Calculated properties

| formula | space group | system | method | remark | result | experiment |
|---|---|---|---|---|---|---|
| AlB2-type vanadium diboride | No. 191 | neutral N_i defect, 24-atom host supercell | SCAN | - | density of states within about 0.4 eV of the Fermi level 0.365 states/eV per atom | - |
| rhombohedral cadmium zinc sulfide Cd6ZnS7 | No. 146 | neutral V_S defect (site 1 of 3), 28-atom host supercell, chemical potentials taken from the elemental phases | PET-OMat-S (machine-learned potential) | - | defect formation energy 2.55 eV | - |
| monoclinic titanium molybdenum tungsten germanide TiMo2WGe8 | No. 6 | - | DFT (PBEsol) | - | volume 15.7 Å³/atom | - |
| zinc-blende tin monocarbide (110) surface | No. 216 | H-capped slab of thickness 7.2 Å | DFT (PBE) | - | electron affinity 2.56 eV | - |
| α-TiNI | - | neutral antisite iodine on the titanium sublattice, 24-atom simulation cell, with respect to the elemental phases | PBE+D3(BJ) | doubtful | defect formation energy 8.15 eV | - |
| orthorhombic NbMo5 intermetallic | No. 65 | (010) facet, d_slab = 8.9 Å | DFT (PBEsol) | - | work function 4.64 eV | - |
| hexagonal zinc(II) selenide (11-20) surface | - | d_slab = 6.0 Å | DFT (PBE) | - | electron affinity 3.54 eV | ZnSe (F-43m): electron affinity 4.09 eV (approximate value) |
| copper | - | slab model of the (111) surface, approximately 10 Å thick, with Pd on the outermost Cu sites | r2SCAN meta-GGA | - | density of states within about 0.2 eV of the Fermi level 0.379 states/eV per atom | - |
| trigonal Mn2P2As3Cl3 | No. 157 | two-dimensional crystal, 1 ML | DFT (PBEsol) | - | net moment 0.80 μB/atom | - |
| monoclinic ordered TiSi0.5Ge1.5 (100) surface | No. 5 | d_slab = 4.3 Å | PW91 | - | theoretical band gap 0.00 eV | - |
| ordered Mo0.75W0.25Se2 | - | two-dimensional crystal | WC | - | ionization energy 5.42 eV | - |
| rhombohedral HfZrCN | No. 160 | neutral Zr_Hf defect, in-plane strain: +2% biaxial, plane: (0001), cell size: 28 atoms, μ_i = μ_i(pure element) | DFT (PBE) | - | defect formation energy 0.08 eV | - |